Q: What does PET-OMat-S (machine-learned potential) give for Co6TaTi [#123]?
A: The V/N is 11.7 A^3/atom.